Compound, Symmetry, Case, Method, Remark, Formation energy [eV]
InAlPSb, Cm, "neutral P vacancy (site 2 of 4), 32-atom cell, from the pure elements", SCAN, doubtful: it includes the strain energy of another functional's geometry, 3.5
Ga4AlAs4Sb, R3m, "neutral Ga vacancy (site 1 of 4), 30-atom cell, from the pure elements", SOGGA, doubtful: it includes the strain energy of another functional's geometry, 2.7
Sr4PdZn3, Pmm2, "neutral Sr vacancy (next to 2 Pd and 4 Zn), 32-atom cell, from the pure elements", PBEsol, -, 1.9
Zr4InC2Se, P-6m2, "neutral C vacancy, 32-atom cell, from the pure elements", r2SCAN+SOC, -, 3.6
Ti3Ga2N, P4_132, "neutral Ti vacancy, 24-atom cell, from the pure elements", r²SCAN, -, 2.8
Mg3Cd3S4Te2, Pm, "neutral Mg vacancy (site 1 of 3), 24-atom cell, from the pure elements", optB88-vdW, doubtful: it includes the strain energy of another functional's geometry, 4.6
SrCa2Ga2, P4/mbm, "neutral Sr vacancy, 30-atom cell, from the pure elements", HSE06, doubtful: it includes the strain energy of another functional's geometry, 0.9
KNaTeBr6, P312, "neutral Na interstitial, 27-atom cell, from the pure elements", r2SCAN+D3(BJ), -, -1.8
Sr3Ga3N5, P-1, "neutral Sr vacancy (site 3 of 3), 44-atom cell, from the pure elements", r2SCAN+D3(BJ), -, 5.4
Ga2Al3, R-3m, "neutral Al vacancy (next to 6 Al and 6 Ga), 65-atom cell, Al-rich", PBEsol, -, 0.3
ordered PbSe0.5Te0.5, Pmmn, "neutral Te vacancy, 32-atom cell, from the pure elements", MACE-MPA-0 (machine-learned potential), -, 1.7
HfTaNi6, P-6m2, "neutral Ni vacancy (site 1 of 2), 24-atom cell, from the pure elements", r2SCAN+rVV10, -, 1.9
Ca2PtPd3Al4, P-4m2, "neutral Al vacancy (site 3 of 3), 30-atom cell, from the pure elements", PBEsol, -, 1.8
LuWO4Cl, P-1, "neutral O vacancy (site 1 of 4), 28-atom cell, from the pure elements", r²SCAN, doubtful: it includes the strain energy of another functional's geometry, 5.6
ScRhIn5, P4/mmm, "neutral Rh vacancy, 28-atom cell, from the pure elements", PBEsol, -, 1.6
SnGe11, R3, "neutral Sn vacancy, 48-atom cell, Sn-rich", BEEF-vdW, doubtful: it includes the strain energy of another functional's geometry, 1.4